Computed values

We ran transition-state theory on HSE06-D3(BJ)//r2SCAN+rVV10 with a ωB97M-V cluster correction on the reaction Ge (second layer) + Si (top layer) → Ge (top layer) + Si (second layer) (direct exchange between the top two layers; the two bonded atoms swap places directly, with no adatom or vacancy to help) on H-covered Si(001)-2×1, strained by +3.0% in its plane (2.51 nm² cell) (remark: not checked against measurements) and found that its log10 of the rate constant of crossing the barrier in s⁻¹ (400 °C) is -15.1, its log10 of the rate constant of crossing the barrier in s⁻¹ (600 °C) is -8.4, its log10 of the rate constant of crossing the barrier in s⁻¹ (800 °C) is -4.1 and its log10 of the rate constant of crossing the barrier in s⁻¹ (1000 °C) is -1.2. We ran transition-state theory on rev-vdW-DF2//r2SCAN+rVV10 on the reaction N-H* + InMe3 → N-InMe2* + CH4 (first ligand exchange) on α-cristobalite SiO2(101) with 4.9 NH2 per nm² (1.63 nm² cell) (remark: r2SCAN+rVV10 missed its lab check on barriers; the surface is metastable, as it has a lower form) and found that its log10 of the rate constant of crossing the barrier in s⁻¹ (from the adsorbed state, 100 °C) is -2.6, its log10 of the rate constant of crossing the barrier in s⁻¹ (from the adsorbed state, 200 °C) is 0.7, its log10 of the rate constant of crossing the barrier in s⁻¹ (from the adsorbed state, 300 °C) is 2.8 and its log10 of the rate constant of crossing the barrier in s⁻¹ (from the adsorbed state, 400 °C) is 4.3. We ran transition-state theory on HSE06-D3(BJ)//r2SCAN+rVV10 on the etch step (*Si)2(*SiCl)SiCl → (*Si)2SiCl2 + *Si (Cl moving from its neighbour; once the site has reacted with 1 Cl2) on bare Si(100)-p(2×2) buckled-dimer surface (1.18 nm² surface cell) (remark: r2SCAN+rVV10 missed its lab check on barriers) and found that its log10 of the rate constant of crossing the barrier in s⁻¹ (25 °C) is -17.9, its log10 of the rate constant of crossing the barrier in s⁻¹ (250 °C) is -4.7 and its log10 of the rate constant of crossing the barrier in s⁻¹ (600 °C) is 2.4. We ran transition-state theory on rev-vdW-DF2//r2SCAN+rVV10 on the etch step (*Ge)(*GeH)2GeF + HF(g) + HF(g) → (*Ge)(*GeH)GeF2 + *GeH2 + HF(g) (HF breaking the Ge-Ge chain bond, with a second HF as the proton's relay) on Ge(110) surface with each topmost Ge atom bonded to one H atom (1.36 nm² surface cell) (remark: r2SCAN+rVV10 missed its lab check on barriers) and found that its log10 of the rate constant of crossing the barrier in s⁻¹ (from the adsorbed state, 25 °C) is -20.8, its log10 of the rate constant of crossing the barrier in s⁻¹ (from the adsorbed state, 250 °C) is -6.6 and its log10 of the rate constant of crossing the barrier in s⁻¹ (from the adsorbed state, 600 °C) is 0.9.